Simulation summary

3-atom silver cluster on oxygen-covered Mo(110) (1/2 monolayer, three-fold hollows, 2×1), most stable structure located, not reacted with the substrate / RPBE (remark: the same calculation in r2SCAN+rVV10 missed its lab check) / cluster binding energy per atom vs. separated adatoms on the surface (positive = bound): 0.13 eV / excess energy per atom relative to the bulk metal: 0.39 eV / cluster binding energy per atom with respect to atoms in vacuum (> 0 if bound): 1.62 eV
monoclinic ZrO2 [P21/c], C on O's site next to Cl on O's site, in its lowest form at each charge / DD-r²SCAN (remark: the supercell may bias an open shell's anisotropy; unreliable, as a carrier is only weakly bound; not checked against measurements) / change in formation energy per unit tensile biaxial strain in the (001) plane for charge state -2 with the Fermi level at the valence band maximum: -393 meV/% / ∂E_form/∂ε for [100] uniaxial loading with free lateral relaxation, tensile strain positive, charge -2, Fermi energy at the VBM: -136 meV/%